DFT results

Q: What does r2SCAN give for a neutral Co vacancy (V_Co) (site 3 of 4) in monoclinic Zr3Co8Ni [Cm] (vs. pure elements, 36 atoms/cell)?
A: The E_form is 2.00 eV.

Task: estimate the PET-OMAD-S (machine-learned potential) result for a neutral Nb vacancy (V_Nb) in orthorhombic TiNbZnSn [Pmmm] (vs. pure elements, 32 atoms/cell).
Answer: E_form 0.71 eV

Task: estimate the HISS result for tetragonal RhGaO4(110) surface [I4_1md] (11.2 Å slab) (remark: doubtful).
Answer: electron affinity χ 8.51 eV

Task: estimate the MACE-MPA-0 (machine-learned potential) result for orthorhombic TaNb5Mo6 [Immm].
Answer: mean atomic volume 16.9 A^3/atom